DFT results

O4 Rh1 Sc1 Zn1 (space group Imma, #74), (001) surface plane, terminated by half a plane of Rh₂O₄ over Zn | DFT (r2SCAN) | surface formation energy 2.16 J/m²
Ge1 Ni8 Si7 (space group P1̄, #2), (010) surface plane, terminated by Ni over Si, Ni, Si and Ge | DFT (r2SCAN) | surface formation energy 1.90 J/m²
Cs1 Cu1 S4 (space group P2₁2₁2₁, #19), (011) surface plane, terminated by Cs over S | r2SCAN+rVV10 | surface formation energy 0.27 J/m²
F1 Fe1 O3 Se1 (space group P2₁/c, #14), (010) surface plane, terminated by F (out of O₂F) over half a plane of Fe, Se, O, O₂F, 2 O (out of O₂F) and O | r2SCAN+U | surface formation energy 0.69 J/m²
calcium tetraboride (space group P4/mbm, #127), (001) surface plane, terminated by half a plane of Ca over B | DFT (r2SCAN) | surface formation energy 2.31 J/m²
SrRh2As2 (space group I4/mmm), (101) surface, ending in As over Rh | DFT (r2SCAN) | surface formation energy 0.87 J/m²
AgBSe2 (space group P-1), (001) surface, ending in Se over Se and B | r2SCAN+rVV10 | surface formation energy 0.11 J/m²
Pd3Pb2Se2 (space group R-3m), (0001) surface, ending in half a plane of Pb over Se | DFT (r2SCAN) | surface formation energy 0.36 J/m²